Calculated properties

bcc Cr(110)/tetragonal ZnGeAs$_2$(101) by r²SCAN+rVV10 -> minimum atom–atom distance between film and substrate 2.42 Å, interfacial dipole shift 0.455 eV
P21/c MoO2(10-1) on Pnma TaVO5(100) by r²SCAN+rVV10 -> minimum atom–atom distance between film and substrate 1.79 Å, interfacial dipole shift -1.49 eV
P63/mmc Ti(0001) on F-43m BAs(111)B by r²SCAN+rVV10 -> minimum atom–atom distance between film and substrate 2.14 Å, interfacial dipole shift 0.113 eV
Cmcm TiSi2(010) on Pnma ScAlO3(001) by r²SCAN+rVV10 -> minimum atom–atom distance between film and substrate 1.93 Å, interfacial dipole shift -0.422 eV
orthorhombic Pd$_3$B(010)/tetragonal AgAlS$_2$(103) by r²SCAN+rVV10 -> minimum atom–atom distance between film and substrate 2.35 Å, interfacial dipole shift -1.31 eV
cubic InSb(110)/monoclinic SrGa$_4$O$_7$(001) by r²SCAN+rVV10 -> minimum atom–atom distance between film and substrate 2.15 Å
cubic Fe(110)/chalcopyrite CuInTe$_2$(110) by r²SCAN+rVV10 -> minimum atom–atom distance between film and substrate 2.49 Å, interfacial dipole shift 0.446 eV
cubic ScPt$_3$(111)/cubic Xe(111) by r²SCAN+rVV10 -> minimum atom–atom distance between film and substrate 3.33 Å, interfacial dipole shift 0.912 eV
orthorhombic NiSi(111)/tetragonal Bi$_2$O$_2$Se(101) by r²SCAN+rVV10 -> minimum atom–atom distance between film and substrate 1.95 Å, interfacial dipole shift 1.07 eV
C2/m CuAl(001) on P63/mmc SrAgP(10-10) by r²SCAN+rVV10 -> minimum atom–atom distance between film and substrate 2.26 Å, interfacial dipole shift 0.731 eV
body-centered cubic Na(110)/rhombohedral KErTe$_2$(10$\bar{1}$1) by r²SCAN+rVV10 -> minimum atom–atom distance between film and substrate 3.09 Å, interfacial dipole shift 0.418 eV
cubic CoSi(111)/hexagonal Ba$_4$Ta$_2$O$_9$(0001) by r²SCAN+rVV10 -> minimum atom–atom distance between film and substrate 1.64 Å, interfacial dipole shift 3.42 eV